Task: estimate the the study of a defect (r2SCAN, against HSE06's band edges) result for interstitial C in wurtzite ZnS [P63mc].
Answer: defect's formation energy in mid-gap, under the growth that favours it 5.49 eV and interstitial's formation energy in mid-gap, from its element 5.49 eV

Task: estimate the HSE06 result for monoclinic Ca8LiMn15Sb16 [No. 8].
Answer: theoretical band gap 0.0 eV

Q: What does r2SCAN give for monoclinic BiIrO4 [No. 15]?
A: The formation energy is -1.0 eV/atom.

Task: estimate the r2SCAN result for tetragonal Cu4ThZn2(112) [No. 139].
Answer: work function 3.7 eV

Task: estimate the r2SCAN result for rhombohedral O2ScY [No. 166].
Answer: elongation of the equilibrium shape 1.29, flatness of the equilibrium shape 1, share of the equilibrium shape on its main form of face 75 %, mean surface energy of the equilibrium shape 0.99 J/m², formation energy of a 5 nm particle -3.018 eV per atom and sphericity of the equilibrium shape 0.87

Q: What does HSE06 give for orthorhombic AlHS2 [No. 36]?
A: The theoretical least direct gap is 2.81 eV.

Task: estimate the r2SCAN result for tetragonal Eu4LaO5 [No. 139].
Answer: density 8.44 g/cm³, energy above competing phases 10 meV/atom, cohesive energy 5.72 eV/atom and states at Fermi level 0.30 per eV per atom

Q: What does r2SCAN give for orthorhombic TiV3 [No. 71]?
A: The formation energy is 0.0 eV/atom.

Q: What does r2SCAN+rVV10 give for MgInGaS4 [P4122]?
A: The density is 3.93 g/cm³, the energy above competing phases is 29 meV/atom and the cohesive energy is 3.87 eV/atom.

Task: estimate the r2SCAN+rVV10 result for tetragonal BCu2InSe4(110) [No. 82].
Answer: surface energy 0.5 J/m2

Q: What does HSE06 give for Sb3AsTe6 [Pmc21]?
A: The theoretical band gap is 0.6 eV.

Q: What does r2SCAN+rVV10 give for A15 SnTa3?
A: The formation energy is -0.1 eV/atom.

Q: What does r2SCAN give for hexagonal AuGeSm [No. 186]?
A: The volume is 22 Å³/atom.

Q: What does GW (G0W0 from HSE06) give for orthorhombic Ag2S2SeSn [No. 44] (start: HSE06)?
A: The theoretical band gap is 0.7 eV.

Task: estimate the r2SCAN result for Hf2NbAl [Cmcm].
Answer: formation energy -0.2 eV/atom

Task: estimate the r2SCAN result for orthorhombic BPSi2 [No. 33].
Answer: density 2.68 g/cm³ and cohesive energy 4.93 eV/atom